a collision-limit estimate on PBE0-D3(BJ) run on the gas-phase reaction BiMeCl2 → BiCl2 + Me (remark: not checked against measurements) finished: log10 of an upper bound on the high-pressure rate constant in s⁻¹ (200 °C) = -5.0, log10 of an upper bound on the high-pressure rate constant in s⁻¹ (300 °C) = -1.0, log10 of an upper bound on the high-pressure rate constant in s⁻¹ (400 °C) = 1.7
a collision-limit estimate on r²SCAN-D4//PBE0-D3(BJ) run on gas-phase reaction SiH3(iPr) → SiH3 + iPr (remark: not checked against measurements) finished: log10 of an upper bound on the high-pressure rate constant in s⁻¹ (200 °C) = -14.3, log10 of an upper bound on the high-pressure rate constant in s⁻¹ (300 °C) = -8.5, log10 of an upper bound on the high-pressure rate constant in s⁻¹ (400 °C) = -4.4
a collision-limit estimate on r²SCAN-D4//PBE0-D3(BJ) run on the gas-phase reaction InCpCl2 → InCl2 + Cp (remark: not checked against measurements) finished: log10 of an upper bound on the high-pressure rate constant in s⁻¹ (200 °C) = -2.6, log10 of an upper bound on the high-pressure rate constant in s⁻¹ (300 °C) = 1.3, log10 of an upper bound on the high-pressure rate constant in s⁻¹ (400 °C) = 4.0
a collision-limit estimate on r²SCAN-D4//PBE0-D3(BJ) run on the gas-phase reaction Lu(NEt2)3 → Lu(NEt2)2 + NEt2 (remark: not checked against measurements) finished: log10 of an upper bound on the high-pressure rate constant in s⁻¹ (200 °C) = -16.6, log10 of an upper bound on the high-pressure rate constant in s⁻¹ (300 °C) = -10.1, log10 of an upper bound on the high-pressure rate constant in s⁻¹ (400 °C) = -5.5
a collision-limit estimate on PBE0-D3(BJ) run on gas-phase reaction GaMe2(NEt2) → GaMe2 + NEt2 (remark: not checked against measurements) finished: log10 of an upper bound on the high-pressure rate constant in s⁻¹ (200 °C) = -14.9, log10 of an upper bound on the high-pressure rate constant in s⁻¹ (300 °C) = -8.9, log10 of an upper bound on the high-pressure rate constant in s⁻¹ (400 °C) = -4.6
a collision-limit estimate on PBE0-D3(BJ) run on gas-phase reaction Pd(PMe3)3 → Pd(PMe3)2 + PMe3 (remark: not checked against measurements) finished: log10 of an upper bound on the high-pressure rate constant in s⁻¹ (200 °C) = 8.0, log10 of an upper bound on the high-pressure rate constant in s⁻¹ (300 °C) = 9.8, log10 of an upper bound on the high-pressure rate constant in s⁻¹ (400 °C) = 11.0
a collision-limit estimate on ωB97M(2)//PBE0-D3(BJ) run on the gas-phase reaction ZnMe(dmae) → ZnMe + dmae, dmae: 2-dimethylaminoethoxo (remark: not checked against measurements) finished: log10 of an upper bound on the high-pressure rate constant in s⁻¹ (200 °C) = -27.4, log10 of an upper bound on the high-pressure rate constant in s⁻¹ (300 °C) = -19.2, log10 of an upper bound on the high-pressure rate constant in s⁻¹ (400 °C) = -13.5
a collision-limit estimate on ωB97M-V//PBE0-D3(BJ) run on the gas-phase reaction SiH3(OH) → SiH3 + OH (remark: not checked against measurements) finished: log10 of an upper bound on the high-pressure rate constant in s⁻¹ (200 °C) = -39.2, log10 of an upper bound on the high-pressure rate constant in s⁻¹ (300 °C) = -29.3, log10 of an upper bound on the high-pressure rate constant in s⁻¹ (400 °C) = -22.4
a collision-limit estimate on CCSD(T)//PBE0-D3(BJ) run on gas-phase reaction NH2Br → NHBr + H (remark: not checked against measurements) finished: log10 of an upper bound on the high-pressure rate constant in s⁻¹ (200 °C) = -26.4, log10 of an upper bound on the high-pressure rate constant in s⁻¹ (300 °C) = -18.9, log10 of an upper bound on the high-pressure rate constant in s⁻¹ (400 °C) = -13.5
a collision-limit estimate on ωB97M(2)//PBE0-D3(BJ) run on gas-phase reaction Nb(CF3)Cl4 → NbCl4 + CF3 (remark: not checked against measurements) finished: log10 of an upper bound on the high-pressure rate constant in s⁻¹ (200 °C) = 3.0, log10 of an upper bound on the high-pressure rate constant in s⁻¹ (300 °C) = 5.8, log10 of an upper bound on the high-pressure rate constant in s⁻¹ (400 °C) = 7.7
a collision-limit estimate on ωB97M(2)//PBE0-D3(BJ) run on gas-phase reaction Rh(hfac)(CO)2 → Rh(CO)2 + hfac, hfac: hexafluoroacetylacetonato (remark: not checked against measurements) finished: log10 of an upper bound on the high-pressure rate constant in s⁻¹ (200 °C) = -28.2, log10 of an upper bound on the high-pressure rate constant in s⁻¹ (300 °C) = -19.4, log10 of an upper bound on the high-pressure rate constant in s⁻¹ (400 °C) = -13.2
a collision-limit estimate on ωB97M-V//PBE0-D3(BJ) run on gas-phase reaction MoI3 → MoI2 + I (remark: not checked against measurements) finished: log10 of an upper bound on the high-pressure rate constant in s⁻¹ (200 °C) = -8.3, log10 of an upper bound on the high-pressure rate constant in s⁻¹ (300 °C) = -3.9, log10 of an upper bound on the high-pressure rate constant in s⁻¹ (400 °C) = -0.8